Q: What does r²SCAN give for Cl substituting for Te in ThGeTe (I4/mmm) (1 in 10) (remark: doubtful)?
A: The electronic DOS in a window of about ±0.4 eV centered on the Fermi energy is 0.232 states/eV per atom.

Q: What does r²SCAN give for a neutral Si vacancy (next to 1 Mo, 3 Nb, 9 Si and 1 Ti) in orthorhombic TiNb2MoSi8 (C222) (24-atom simulation cell)?
A: The electronic DOS in a window of about ±0.4 eV centered on the Fermi energy is 0.362 states/eV per atom.

Q: What does GFN1-xTB (tight binding) give for orthorhombic NbWSe4 (Pmma)?
A: The electronic DOS in a window of about ±0.4 eV centered on the Fermi energy is 0.640 states/eV per atom.

Task: estimate the LDA result for monoclinic Ta3WGe4Si4 (Cm).
Answer: electronic DOS in a window of about ±0.4 eV centered on the Fermi energy 0.258 states/eV per atom

Q: What does PBEsol give for a neutral native P interstitial in hexagonal WP (P-6m2) (36-atom simulation cell)?
A: The electronic DOS in a window of about ±0.4 eV centered on the Fermi energy is 0.409 states/eV per atom.

Task: estimate the r²SCAN result for K2WCl6 (Fm-3m) (remark: doubtful).
Answer: electronic DOS in a window of about ±0.4 eV centered on the Fermi energy 0.754 states/eV per atom

Q: What does r²SCAN+rVV10 give for a neutral vanadium-on-Sb antisite defect in cubic V6AlSb (Pm-3) (32-atom simulation cell)?
A: The electronic DOS in a window of about ±0.4 eV centered on the Fermi energy is 1.185 states/eV per atom.

Task: estimate the PBE result for a neutral Sn vacancy in rhombohedral AgSnSe2 (R-3m) (28-atom simulation cell).
Answer: electronic DOS in a window of about ±0.4 eV centered on the Fermi energy 0.369 states/eV per atom

Q: What does r²SCAN give for N substituting for C in rock-salt NbC (Fm-3m) (6.25% N)?
A: The electronic DOS in a window of about ±0.4 eV centered on the Fermi energy is 0.340 states/eV per atom.

Q: What does PBEsol give for a substitutional W impurity at the Nb site (next to 6 N) in trigonal TaNb2CN2 (P3m1) (1 of 8 replaced)?
A: The electronic DOS in a window of about ±0.4 eV centered on the Fermi energy is 0.303 states/eV per atom.

Q: What does PBE give for a neutral W vacancy in hexagonal Ta2WMoN4 (P-6m2) (32-atom simulation cell)?
A: The electronic DOS in a window of about ±0.4 eV centered on the Fermi energy is 0.369 states/eV per atom.

Q: What does PBE give for a substitutional Nb impurity at the Sc site in tetragonal SrScB4C4 (P4/m) (1 of 4 replaced)?
A: The electronic DOS in a window of about ±0.4 eV centered on the Fermi energy is 0.106 states/eV per atom.

Q: What does PBEsol give for a neutral Si vacancy (site 1 of 2) in 6R-CaSi2 (R-3m) (24-atom simulation cell)?
A: The electronic DOS in a window of about ±0.4 eV centered on the Fermi energy is 0.264 states/eV per atom.

Task: estimate the PBEsol result for cubic BeCo2Si (Fm-3m) (remark: doubtful).
Answer: electronic DOS in a window of about ±0.4 eV centered on the Fermi energy 0.398 states/eV per atom

Q: What does PBE give for a substitutional As impurity at the S site in tetragonal Cd2SSe (P4/mmm) (As doping level: 12.5%) (remark: doubtful)?
A: The electronic DOS in a window of about ±0.4 eV centered on the Fermi energy is 0.226 states/eV per atom.

Task: estimate the PBEsol result for a substitutional Sn impurity at the Sb site in pyrite-type AuSb2 (Sn doping level: 6.25%).
Answer: electronic DOS in a window of about ±0.4 eV centered on the Fermi energy 0.401 states/eV per atom